DFT results

With PET-MAD-S 1.6 (machine-learned potential), we obtain for In2SbAlP3As (Pm) (remark: doubtful: the cell and its end members may not have kept one structure) an energy of mixing from In3AlP3As and Sb3AlP3As in the Amm2 structure of 83.25 meV/atom.